Calculated properties

Formula	Space group	System	Functional	Result
ZrTi2N3	P-3m1	-	HSE06	average DOS within approximately ±0.4 eV of the Fermi level 0.302 states/eV per atom
Zr6C3N	C2	-	PBEsol	calculated VBM–CBM gap 0.00 eV
NiAs-type AlP	P63/mmc	Sn substituting for P, 1 in 18	mBEEF	average DOS within approximately ±0.4 eV of the Fermi level 0.170 states/eV per atom
RbSb2Se4	P-1	S substituting for Se (site 3 of 4), 1 in 24	r2SCAN	a-axis length 6.752 angstrom; b-axis lattice constant 7.006 angstrom; cell parameter along the c axis 9.735 angstrom; average distance from the impurity site to the 2 nearest atoms 2.507 angstrom; per-atom volume change ΔV/V_0 -0.554 %